DFT results

DFT-PBEsol predicts that neutral Va(Pd) (site 5 of 5) in Sc3Pd12Sb (P4/mmm) (32-atom simulation cell) has a density of states within about 0.4 eV of the Fermi level of 0.527 states/eV per atom. PBEsol+DMFT gives VNi5As (P4/mmm) a largest lasting moment of a d shell in the paramagnet of 0.822 μB, a largest instantaneous moment of a d shell of 2.031 μB and a mass enhancement of the quasiparticles of 1.608. DFT-HSE06 predicts that Ga(Al) in Ni2CuAl (I4/mmm) (1 out of 8) has a density of states within about 0.4 eV of the Fermi level of 0.234 states/eV per atom. AM05 predicts that Sn(Rh) in rhodium (Rh) (1 out of 27) has a density of states within about 0.4 eV of the Fermi level of 1.442 states/eV per atom. DFT-r2SCAN gives the (001) facet of Au2CuSn4 (C2/m) (11.7-Å-thick slab) a density of states within about 0.2 eV of the Fermi level of 0.369 states/eV per atom. DFT-PBEsol predicts that RbSc5Te2Se6 (Cm) has a volume of 26.6 Å³ per atom. DFT (LDA) gives GaAlSe3 (Cmc2_1) (remark: doubtful) a mean electron effective mass of 0.14 electron masses. DD-r2SCANH predicts that neutral Va(O) (site 1 of 4) in Mg2CuAs2O8 (P-1) (26-atom simulation cell) has a computed gap between filled and empty levels of 4.909 eV, a net spin moment of the cell of 2 μB and a largest spin moment on one atom of 0.790 μB. r2SCAN+D3(BJ) gives neutral Va(Mo) in MoPd4 (I4/m) (30-atom simulation cell, Mo-rich chemical potentials) a formation energy of 2.19 eV. DFT-HSE06 gives Au substituting for Ni (site 2 of 3) in Ni5Al (Cmmm) (1 in 30) (remark: doubtful: the cells may be in different spin or electronic states, so their differences needn't come from the stated change) a density of states within about 0.4 eV of the Fermi level of 0.242 states/eV per atom, a spin polarisation near the Fermi level of -4.97 %, a net spin moment of the cell of 18.95 μB and a largest spin moment on one atom of 0.904 μB. rVV10 predicts that a sheet of W2Se3Te (P2/m) (1 layer) (remark: doubtful) has an ionization potential of 5.29 eV. DFT-PBEsol predicts that ordered CoSi1.5Ge0.5 (Pn-3m) has a volume of 12.9 Å³ per atom. DFT (LDA) predicts that neutral Va(Ag) (site 1 of 2) in AgH2SO5 (P-1) (36-site supercell, all Δμ = 0 relative to the elemental phases) (remark: doubtful: it includes the strain energy of another functional's geometry) has a formation energy of 1.59 eV. r2SCAN+SOC gives Zr2AuAg (P4mm) a volume of 19.9 Å³ per atom. DFT-r2SCAN gives P substituting for B (9-fold site) in Ta3B4 (Immm) (1 in 20) a density of states within about 0.4 eV of the Fermi level of 0.282 states/eV per atom. DFT-HSE06 gives BaAuZn2Si (I4mm) a density of states within about 0.2 eV of the Fermi level of 0.314 states/eV per atom. DFT-PBEsol gives the (11-20) facet of Zr2ZnN (R-3m) (4.9-Å-thick slab) a density of states within about 0.2 eV of the Fermi level of 0.644 states/eV per atom. DFT-PBEsol gives the (001) surface of BaAsF (Cmcm) (4.3 Å film) a density of states within about 0.2 eV of the Fermi level of 0.952 states/eV per atom. DFT-PBEsol gives Eu substituting for Sr (next to 2 Pd and 10 Sn) in Sr2PdSn3 (Fmmm) (25% Eu) a lattice constant a of 8.875 Å, a lattice constant b of 9.363 Å, a lattice constant c of 16.23 Å, a mean distance from the doped site to its 12 nearest neighbours of 3.507 Å and a change in volume per atom of -2.628 %. DFT-PBEsol predicts that Se substituting for Cl in Ba2AuO2Cl (R-3m) (1 in 7) has a substitution energy of 2.76 eV. HISS gives ZnInSn (F-43m) a density of states within about 0.4 eV of the Fermi level of 0.369 states/eV per atom. DFT (LDA) gives Hf3Ta3Zr2V (R3) (remark: doubtful: it includes the strain energy of another functional's geometry) a formation energy of 0.11 eV per atom. CAM-B3LYP gives Rb4Mg4Bi3As (I4mm) (remark: doubtful: it includes the strain energy of another functional's geometry) an energy of mixing from RbMgAs and RbMgBi in the P4/nmm structure of 12.43 meV/atom. DFT-r2SCAN gives the (010) surface of La6GeTe5 (C2/m) (13.5 Å film) a density of states within about 0.2 eV of the Fermi level of 0.610 states/eV per atom.